The P–vacancy complex (P_{Si}–V_{Si}) in 4H-CSi (4H polytype, Si(h) and Si(k) sites, q = 0, S = 3/2, symmetry ~Cs) was studied in HSE, where its net spin magnetization summed over all C sites equals 2.86 electrons, its net spin magnetization summed over all P sites equals 0.01 electrons and its net spin magnetization summed over all Si sites equals 0.14 electrons.

Within HSE, the C–C complex (C_{Si}–C_{Si}) in β-N4Si3 (spin-1/2 center with charge +1, near-Cs symmetry) is found to have a net spin magnetization summed over all C sites of -0.01 electrons, a net spin magnetization summed over all N sites of 1.00 electrons and a net spin magnetization summed over all Si sites of 0.01 electrons.